DFT results

r²SCAN gives bulk Si + 3 H (config. 379716) an E − E_initial of -0.56 eV.